Calculated properties

[PBEsol] Ga2Al2GeO8 (C2/m), neutral Ga vacancy, 26-atom cell: net magnetic moment of the simulation cell (spin only) = 3 μB, maximum site-projected spin moment = 0.558 μB
[PBE] cubic Co₃NiFe₄ (Im3̄m, #229), Fe_{Ni} (q = 0), calculated in a cell of 32 atoms: density of states within about 0.4 eV of the Fermi energy = 0.818 states/eV per atom, spin polarization near the Fermi level = -59.81 %, net magnetic moment of the simulation cell (spin only) = 69.87 μB, maximum site-projected spin moment = 2.790 μB
[PBE0@PBE] beta-TaNO (P21/c), (001) surface, 5.2 Å film: ionization potential = 7.53 eV
[PBE+D3(BJ)] tetragonal ordered Li₂Se₀.₅S₀.₅ (P4/mmm, #123) (remark: doubtful: it includes the strain energy of another functional's geometry): energy of mixing ΔE_mix (reference states: Li₂Se and Li₂S, both in space group Fm3̄m) = 6.901 meV atom⁻¹
[r²SCAN+D3(BJ)] rhombohedral Hf₃W₃Sb₂ (R32, #155): density of states within about 0.4 eV of the Fermi energy = 0.469 states/eV per atom
[WC] NbW3 (Cmmm), (010) surface, 9.0 Å film: density of states within about 0.2 eV of the Fermi energy = 0.761 states/eV per atom
[SevenNet-0 (machine-learned potential)] hexagonal GaP(112̄0) slab, 7.7 Å slab: specific surface energy = 0.64 J/m² [measured: GaP (zinc-blende, F-43m): surface energy 1.9 J/m² ((110) face)]
[r2SCAN] tetragonal Ni₂TlS₂(101) slab (I4/mmm, #139), 3.6 Å slab: mean nearest-neighbour (NN) spacing = 2.322 Å, film thickness (nucleus to nucleus) = 2.436 Å, smallest interatomic separation = 2.089 Å
[PBEsol] hexagonal GdZnSi(112̄0) slab (P6̄m2, #187), 6.1 Å slab: mean nearest-neighbour (NN) spacing = 2.575 Å, film thickness (nucleus to nucleus) = 4.226 Å, smallest interatomic separation = 2.356 Å
[LDA] monoclinic BiVS₂Se₂ (Pm, #6), atomically thin sheet, 1-layer slab (remark: doubtful: it includes the strain energy of another functional's geometry): E_f = -0.40 eV per atom
[PBE] hexagonal Ni₃Sn(0001) slab (P6₃/mmc, #194), 4.2 Å slab: workfunction = 4.49 eV
[PBE] Si3C2Ge (C2), As substituting for Ge, 25% As: theoretical maximum gap around the Fermi energy = 0.293 eV, theoretical HOMO-LUMO energy gap ΔE_HL = 0.000 eV